Calculated properties

With r2SCAN+rVV10, we obtain for cubic PoTb [Fm-3m] a perceptual lightness L* of 53, a colour parameter a* of 23, a b* (CIELAB color) of 1 and a C*_ab of 24.